DFT results

formula	space group	case	theory	remark	surface energy [J/m2]
Sc₁₇RuTaMo₂O₃₆(001) slab	P1, No. 1	-	r2SCAN meta-GGA	may be polar	0.9
MgAg6Al2	P-3m1	(01-12) surface	r2SCAN meta-GGA	-	0.8